First-principles data

LDA predicts that CoNiAu2Sn8 (I4/mmm) (remark: doubtful) has an excess enthalpy over a mechanical mixture of P4/mmm NiAuSn4 and P4/mmm CoAuSn4 of -1.853 meV atom⁻¹.